{"compound": "the gas-phase protolysis GeCl3OH + H2O → GeCl2(OH)2 + HCl", "method": "ωB97X-D3(BJ)", "Ge-O distance (new bond in the first product) [Å]": 1.74, "Ge-O Mayer bond order (new bond in the first product)": 1.16, "Hirshfeld charge on the Ge in the first product [e]": 0.54, "H-Cl distance (new bond in the second product) [Å]": 1.28, "H-Cl Mayer bond order (new bond in the second product)": 0.99}
{"compound": "the second transition state in the aqueous cleavage of the Ge-O bond of Ge(OH)3-OGe(OH)3 (a cluster model of GeO2) by H3PO4", "system": "1 further explicit water, etchant at 1 mol/L, associative path; at this point: H transfer", "method": "B3LYP-D4/C-PCM", "Ge-O distance (bond to the leaving group) [Å]": 1.796, "magnitude of the imaginary frequency [cm-1]": 270}
{"compound": "second transition state in the aqueous cleavage of the Ge-O bond of Ge(SiH3)3-OH (a cluster model of SiGe) by OH⁻", "system": "3 further explicit waters, etchant at 1 mol/L, associative path; at this point: Ge-O breaks and H transfer", "method": "B3LYP-D4/C-PCM", "Ge-O distance (bond to the leaving group) [Å]": 2.727, "magnitude of the imaginary frequency [cm-1]": 703}
{"compound": "TS1 (aqueous Ge–O cleavage by OH⁻, Ge(OGeH₃)(OH)₂-OGeH₃ cluster model of GeO₂)", "system": "3 further explicit waters, etchant at 1 mol/L, associative path; at this point: Ge-O forms and H transfer", "method": "B3LYP-D4/C-PCM", "Ge-O distance (bond to the leaving group) [Å]": 1.792, "magnitude of the imaginary frequency [cm-1]": 79, "Ge-O distance (forming bond) [Å]": 2.325, "angle between the forming bond and the bond to the leaving group [degrees]": 82}